First-principles data

r2SCAN+rVV10 predicts that monoclinic Hf₀.₂₅Zr₀.₇₅O₂, space group P21/c, doped with strontium (6.25% of cation sites) and containing 3.12% compensating oxygen vacancies (zero pressure, one Zr₂₃Hf₇Sr₂O₆₂ SQS) has a Bader charge of Sr (average) of 1.60 e, a Bader charge of Zr (average) of 2.67 e, a Bader charge of Hf (average) of 2.72 e and a Bader charge of O (average) of -1.35 e.